Calculated properties

When the post-reaction adduct of the vapor-phase protonolysis IrF6 + CH3C(O)OH → Ir(CH3C(O)O)F5 + HF (quartet PES) is calculated with PBE0-D3(BJ)//ωB97X-D3(BJ) (remark: not checked against measurements; strong spin-orbit coupling is left out), the enthalpy relative to the separated reactants at 298 K is 4.4 kJ/mol.

We ran PW6B95-D3(BJ)//ωB97X-D3(BJ) on the reactant complex of the gas-phase ligand exchange Mo(CH3)3F3 + Al(CH3)3 → Mo(CH3)4F2 + Al(CH3)2F (singlet) (remark: not checked against measurements) and found that its enthalpy relative to the separated reactants at 298 K is -67.8 kJ/mol.

When the initial complex of NbH3Cl2 with BH3 on the gas-phase ligand-exchange pathway to NbH4Cl + BH2Cl (2S+1 = 1) is calculated with PW6B95-D3(BJ)//ωB97X-D3(BJ) (remark: not checked against measurements), the enthalpy relative to the separated reactants at 298 K is -183.7 kJ/mol.

We ran PW6B95-D3(BJ)//ωB97X-D3(BJ) on the initial complex of Ga(C2H5)3 with SiCl(CH3)3 on the gas-phase ligand-exchange pathway to Ga(C2H5)2Cl + Si(CH2CH3)(CH3)3 (2S+1 = 1) (remark: not checked against measurements) and found that its enthalpy relative to the separated reactants at 298 K is -31.0 kJ/mol.

We ran r2SCAN-D4//ωB97X-D3(BJ) on the product complex of the gas-phase protolysis TiH2Br2 + H2 → TiH3Br + HBr (singlet) (remark: not checked against measurements) and found that its enthalpy relative to the separated reactants at 298 K is 174.7 kJ/mol.

When the product complex of the gas-phase protolysis Nb(N(CH3)2)5 + HCl → Nb(N(CH3)2)4Cl + HN(CH3)2 (2S+1 = 1) is calculated with ωB97M-V//ωB97X-D3(BJ) (remark: not checked against measurements), the enthalpy relative to the separated reactants at 298 K is -147.0 kJ/mol.

When the product complex of the gas-phase abstraction Al(N(CH3)2)3 + NH2 → Al(CH3NCH2)(N(CH3)2)2 + NH3 (doublet state) is calculated with PW6B95-D3(BJ)//ωB97X-D3(BJ) (remark: not checked against measurements), the enthalpy relative to the separated reactants at 298 K is -171.3 kJ/mol.

When the reactant complex of the gas-phase protolysis Al(CH3CH(CH3)O)(CH3)(OH) + H2O → Al(CH3CH(CH3)O)(OH)2 + CH4 (2S+1 = 1) is calculated with PBE0-D3(BJ)//ωB97X-D3(BJ) (remark: not checked against measurements), the enthalpy relative to the separated reactants at 298 K is -72.7 kJ/mol.